1. (0001) surface of β-Si3N4 terminated by NH2 (6.0 nm⁻²) and NH (6.0 nm⁻²), etch step (*N)2(*NH)SiBr + HF(g) → (*N)2(*NH)SiF + HBr(g) (HF replacing Br), 1.50 nm² supercell: HSE06-D3(BJ)//r²SCAN+rVV10 (remark: r2SCAN+rVV10 missed its lab check on barriers) activation barrier (from the adsorbed state) 1.60 eV, transition-state energy (relative to the separated reactants) 0.92 eV, reverse barrier (from the adsorbed products) 1.70 eV
2. Si0.5Ge0.5(100)-(2×1) with one H per dimer atom, etch step (*Si)GeF3 + HF(g) + H2O(g) → *SiH + GeF4(g) + H2O(g) (HF breaking the last Ge-Si back bond, with H2O as the proton's relay; once the site has reacted with 2 HF), site with one Ge atom initially bonded to three F (1.72, 1.74, 1.74 Å) and one Si (2.39 Å), 1.22 nm² surface cell: HSE06-D3(BJ)//r²SCAN+rVV10 (remark: r2SCAN+rVV10 missed its lab check on barriers; one random arrangement of the alloy) activation barrier (from the adsorbed state) 2.23 eV, transition-state energy (relative to the separated reactants) 1.47 eV, reverse barrier (from the adsorbed products) 1.04 eV
3. HfF4 (100), ligand transfer F* + SOCl2 → Cl* + SOFCl, which hands Cl to a top Hf atom (originally bonded to 6 F), surface unit cell of 1.52 nm²: HSE06-D3(BJ)//r²SCAN+rVV10 (remark: r2SCAN+rVV10 missed its lab check on barriers; a higher saddle may lie on the way; a lower path may exist) activation barrier (from the adsorbed state) 1.33 eV, transition-state energy (relative to the separated reactants) 0.21 eV, reverse barrier (from the adsorbed products) 0.39 eV, overall barrier (largest rise from any state to a later one, desorption included) 1.33 eV
4. Cu2O(100) with a bridging OH density of 5.6 nm⁻², as a model of the native oxide on Cu, reaction SiMe2(NMe2)2 → SiMe2(NMe2)* + NMe2* (with further changes of bonds; SiMe2(NMe2)2 = bis(dimethylamino)dimethylsilane), 1.43 nm² surface unit cell: HSE06-D3(BJ)//r²SCAN+rVV10 (remark: r2SCAN+rVV10 missed its lab check on barriers; the saddle covers only part of the step) activation barrier (from the adsorbed state) 1.64 eV, transition-state energy (relative to the separated reactants) 0.54 eV
5. amorphous Ta2O5 with 4.7 OH/nm², reaction C3H9Si* + H2O → C3H10OSi + H* at a full inhibitor layer of (dimethylamino)trimethylsilane (bound by SiMe3(NMe2) + H* → SiC3H9* + C2H7N; 3.9 per nm²), 1.27 nm² surface unit cell: rev-vdW-DF2//r²SCAN+rVV10 (remark: r2SCAN+rVV10 missed its lab check on layers' densities and losses; a higher saddle may lie on the way; one patch of a glass that a learned potential made; the slab has a lower form) activation barrier (from the adsorbed state) 1.71 eV, transition-state energy (relative to the separated reactants) 1.05 eV
6. clean GaAs(001)-(2×4)β2, reaction H2S(g) → SH* + H* (dissociative adsorption) at the two atoms of one dimer (bare As and bare As), upper dimer, 2.55 nm² supercell: rev-vdW-DF2//r²SCAN+rVV10 (remark: r2SCAN+rVV10 missed its lab check on barriers; the saddle may be that of another motion) activation barrier (from an intermediate) 1.37 eV, transition-state energy (relative to the separated reactants) 0.53 eV, reverse barrier (from an intermediate) 0.93 eV
7. amorphous TiO2 with 4.1 OH per nm², reaction O-H* + Ru(EtCp)(NC4H4) → O-Ru(NC4H4)* + EtCpH (Ru(EtCp)(NC4H4) = (ethylcyclopentadienyl)(pyrrolyl)ruthenium), 1.46 nm² cell: optB88-vdW//r²SCAN+rVV10 (remark: r2SCAN+rVV10 missed its lab check on barriers; one patch of a glass that a learned potential made; the saddle may be that of another motion) activation barrier (from the adsorbed state) 1.84 eV, transition-state energy (relative to the separated reactants) -0.01 eV
8. clean (10-10) surface of ruthenium, reaction SiMe3(NMe2) → SiMe3* + NMe2* (SiMe3(NMe2) = (dimethylamino)trimethylsilane), 0.92 nm² surface unit cell: rev-vdW-DF2//r²SCAN+rVV10 (remark: r2SCAN+rVV10 missed its lab check on barriers; its electronic state is in doubt; r2SCAN+rVV10's magnetism here may be an artefact) activation barrier (from the adsorbed state) 1.05 eV, transition-state energy (relative to the separated reactants) -0.53 eV